compound; space group; theory; aggregate shear-wave velocity VS [km/s]; Debye temperature derived from elastic moduli [K]
CoAlGe; P4/nmm; DFT-PBEsol; 3.352; 462.7